Simulation summary

scandium copper aluminum germanide ScCuAl4Ge2 (R-3m, no. 166), under +3.6% shear between [0001] and [11-20] | r²SCAN | mean distance to the nearest neighbour 2.504 Å | shortest distance from Al to its first shell of neighbours 2.435 Å | longest distance from Al to its first shell of neighbours 2.966 Å